At the DFT (LDA) level, the (010) facet of Ag5SnSe6 (silver tin selenide) (C2/m) (5.8 Å film) (remark: doubtful: it includes the strain energy of another functional's geometry) shows a surface energy of 0.64 J/m2.

At the DFT-r2SCAN level, the (100) facet of Cd5STe4 (Imm2) (4.5 Å film) shows a surface energy of 0.24 J/m2.

According to HISS, the (100) surface of Ti5ZnGa2 (I4/mmm) (7.9 Å film) (remark: doubtful: it includes the strain energy of another functional's geometry) has a surface energy of 1.86 J/m2.

At the BEEF-vdW level, the (10-10) facet of Nb-Cu-Zn compound Nb2CuZn3 (P63/mmc) (8.7 Å film) (remark: doubtful: it includes the strain energy of another functional's geometry) shows a surface energy of 1.79 J/m2.

According to r2SCAN+rVV10, the (100) surface of NiZrGeAs (P4/nmm) (3.7 Å film) has a surface energy of 1.60 J/m2.

At the DFT-HSE06 level, the (100) facet of Sr-Mg-Sn compound SrMgSn (Pnma) (4.0 Å film) (remark: doubtful: it includes the strain energy of another functional's geometry) shows a surface energy of 0.83 J/m2.

At the optPBE-vdW level, the (11-20) facet of In-Sn compound InSn (P-6m2) (9.7 Å film) (remark: doubtful: it includes the strain energy of another functional's geometry) shows a surface energy of 0.42 J/m2.

At the PET-OMat-S+D3(BJ) (machine-learned potential) level, the (100) surface of Al3B2As5 (Imm2) (3.7 Å film) shows a surface energy of 0.83 J/m2.

At the DFT-HSE06 level, the (110) surface of Au4GeBi2 (P21/m) (9.0 Å film) (remark: doubtful: it includes the strain energy of another functional's geometry) shows a surface energy of 0.29 J/m2.

At the rev-vdW-DF2 level, the (110) surface of LiTl (Pm-3m) (12.1 Å film) (remark: doubtful: it includes the strain energy of another functional's geometry) shows a surface energy of 0.58 J/m2.

According to PET-OMat-S (machine-learned potential), the (101) facet of Ru-Co-Al compound RuCo4Al5 (P4/mmm) (11.2 Å film) has a surface energy of 2.60 J/m2.

According to DFT-PBEsol, the (11-20) facet of B4PAsSb2 (R3m) (5.2 Å film) has a surface energy of 1.34 J/m2.

According to HSE12s, the (10-11) facet of tricopper germanide (Cu3Ge) (P63/mmc) (12.2 Å film) (remark: doubtful: it includes the strain energy of another functional's geometry) has a surface energy of 1.23 J/m2.

At the DFT-r2SCAN level, the (11-20) surface of MgPbSnS3 (P3m1) (5.9 Å film) (remark: doubtful: it includes the strain energy of another functional's geometry) shows a surface energy of 0.50 J/m2.

According to DFT-HSE06, the (100) facet of AgBiSF2 (Cmcm) (7.6 Å film) (remark: doubtful: the cells may differ in a second way, such as a distortion that only some of them made, so their differences needn't come from the stated change) has a surface energy of 0.15 J/m2.

According to HISS, the (001) facet of Ag-Al compound Ag8Al (I4/mmm) (6.1 Å film) (remark: doubtful: it includes the strain energy of another functional's geometry) has a surface energy of 0.93 J/m2.

At the rVV10+SOC level, the (010) facet of UReB4 (uranium rhenium boride) (Cmmm) (13.9 Å film) (remark: doubtful: it includes the strain energy of another functional's geometry) shows a surface energy of 2.94 J/m2.

According to PET-OMAD-S (machine-learned potential), the (100) facet of Nb-W-Mo compound Nb2WMo4 (Fmm2) (6.3 Å film) has a surface energy of 3.39 J/m2.

At the r2SCAN+rVV10 level, the (11-20) surface of Pb4CdSTe4 (R-3m) (8.8 Å film) (remark: doubtful: it includes the strain energy of another functional's geometry) shows a surface energy of 0.36 J/m2.

According to DFT-r2SCAN, the (010) facet of Mg2CdS3 (magnesium cadmium sulfide) (Fdd2) (18.1 Å film) has a surface energy of 0.58 J/m2.

According to EAM (force field), the (110) surface of Ta5Pd (P4/mmm) (9.3 Å film) has a surface energy of 1.87 J/m2.

At the DFT-r2SCAN level, the (010) facet of Sr2AgGe2 (strontium silver germanide) (C2/m) (9.3 Å film) shows a surface energy of 0.90 J/m2.

According to r2SCAN+rVV10+SOC, the (001) facet of TaMoB (tantalum molybdenum boride) (Cmcm) (4.7 Å film) has a surface energy of 3.99 J/m2.

At the vdW-DF2 level, the (100) facet of CdHg2Se2Te (Cmc21) (6.6 Å film) (remark: doubtful: it includes the strain energy of another functional's geometry) shows a surface energy of 0.20 J/m2.

At the DFT-PBEsol level, the (110) facet of Ta3NbC (tantalum niobium carbide) (C2/m) (9.4 Å film) shows a surface energy of 3.38 J/m2.

At the SevenNet-0 (machine-learned potential) level, the (100) facet of Sc-Hf-Zn compound ScHf2Zn9 (C2/m) (8.4 Å film) shows a surface energy of 1.25 J/m2.

According to DFT-r2SCAN, the (11-20) facet of Co-Cu compound Co5Cu2 (R-3m) (4.9 Å film) has a surface energy of 2.36 J/m2.

At the DFT-r2SCAN level, the (110) facet of zinc dioxide (ZnO2) (Pa-3) (8.6 Å film) shows a surface energy of 1.48 J/m2.

At the DFT-r2SCAN level, the (010) surface of AgCuO2 (P21/c) (4.9 Å film) shows a surface energy of 1.17 J/m2.

According to DFT-PBEsol, the (110) facet of Zr-Nb-Mn compound ZrNbMn2 (Fm-3m) (8.7 Å film) has a surface energy of 2.43 J/m2.

At the DFT-PBEsol level, the (11-20) facet of Cd3ZnS4 (cadmium zinc sulfide) (R3m) (6.0 Å film) shows a surface energy of 0.45 J/m2.

According to DFT (LDA), the (10-10) facet of Ti-Pd-In compound TiPd2In (P63/mmc) (3.8 Å film) (remark: doubtful: it includes the strain energy of another functional's geometry) has a surface energy of 2.16 J/m2.